Computed values

amorphous 47.4ZnO–37SnO2–15.6Ga2O3 (mol%); r2SCAN+rVV10 (remark: a learned potential made the glass); volumetric mass density: 5.88 g cm⁻³
Mo50Nb32Ni18 metallic glass; r2SCAN (remark: a learned potential made the glass; some cells are partly ordered); volumetric mass density: 9.28 g cm⁻³
amorphous 27.8Ta2O5–38.9HfO2–11.1Al2O3–22.2ZrO2 (mol%); r2SCAN+rVV10 (remark: a learned potential made the glass); volumetric mass density: 7.35 g cm⁻³
amorphous Fe67Co18B8P7; r2SCAN (remark: a learned potential made the glass); volumetric mass density: 7.51 g cm⁻³